Simulation summary

Within rev-vdW-DF2//r²SCAN+rVV10, the reaction O-AlEt(OH)* + H2O → O-Al(OH)2* + C2H6 (co-reactant's ligand exchange; following O-H* + AlEt3 → O-AlEt2* + C2H6 and then O-AlEt2* + H2O → O-AlEt(OH)* + C2H6; the grafted Al is bonded to one O and one OH of the surface) on (101)-oriented alpha-cristobalite SiO₂ with a silanol number of 4.9 OH/nm2 (all single silanols) (cell area 1.63 nm²) (remark: not checked against measurements; includes a rearrangement of the surface) is found to have an energy change on reactant adsorption (adsorbed minus separated) of -1.01 eV.

Within r²SCAN+rVV10, the etch step (*Si)(*SiF)2SiF + HCl(g) → (*Si)(*SiF)SiClF + *SiHF (HCl breaking the Si-Si chain bond) on Si(110) surface with each topmost Si atom bonded to one F atom (cell area 1.25 nm²) (remark: not checked against measurements) is found to have an energy change on adsorption of the intact reactant (negative if bound) of -0.24 eV and a reaction energy from separated reactants to product of 0.09 eV.

Within HSE06-D3(BJ)//r²SCAN+rVV10, the etch step (*Ge)2(*GeF)GeF + Br2(g) → (*Ge)2GeBrF + *GeBrF (Br2 breaking the Ge-Ge dimer bond) on F-terminated Ge(100)-(2×1) (one F per dimer atom) (cell area 1.28 nm²) (remark: not checked against measurements) is found to have an energy change on adsorption of the intact reactant (negative if bound) of -0.29 eV and a reaction energy from separated reactants to product of -2.79 eV.